First-principles data

We ran HSE06 on r²SCAN geometries on an O atom (bonded to 1 In and 3 Zn; 2.84 Å from the defect) at an O vacancy holding one H (charge +1; as H on metal; the missing O was bonded to 1 Ga and 2 Zn; nearest metals Zn at 1.9 Å, Zn at 2.1 Å, Ga at 2.1 Å, Zn at 2.8 Å and In at 3.3 Å) in amorphous-phase InGaZnO4 (remark: such values missed their lab check; a learned potential made the glass; includes a lasting rearrangement of the glass) and found that its NQCC C_Q for ¹⁷O is -1.54 MHz.